Computed values

formula & symmetry & case & functional & remark & theoretical HOMO–LUMO gap under 34.1% shear strain (zero if the impurity introduces free carriers) [eV] & theoretical HOMO–LUMO gap under 35% shear strain (zero if the impurity introduces free carriers) [eV] & theoretical HOMO–LUMO gap under 38.5% shear strain (zero if the impurity introduces free carriers) [eV] & theoretical HOMO–LUMO gap under 42% shear strain (zero if the impurity introduces free carriers) [eV] \\
\hline
elemental silicon & Fd$\bar{3}$m & ordered alloy with germanium at a site fraction x = 1/32 on the silicon sublattice, charge-neutral Si$_{31}$Ge cell with I$\bar{4}$3m symmetry, sheared on the (111) plane in the [11$\bar{2}$] direction, remaining stresses relaxed to zero & DFT (r2SCAN) & on a k-mesh that may miss the band edges & 0.00 & 0.00 & 0.00 & 0.00 \\